Calculated properties

Compound & System & Functional & Remark & Energy of the saddle point relative to the starting site (without zero-point energy) [eV] \\
\hline
outward diffusion of O at the Si-terminated C54-TiSi2(111) surface & axes a < b < c, the most weakly bound atom of an adsorbed layer of 4.4 O atoms/nm² (3 per cell), with the others left on the surface, from its most stable site 2.15 to 4.3 Å deep to that up to 2.15 Å deep & rev-vdW-DF2 & not checked against measurements; the clean surface is partly reconstructed; not the effective barrier, as the route passes a lower minimum that would trap the atom & 0.49 \\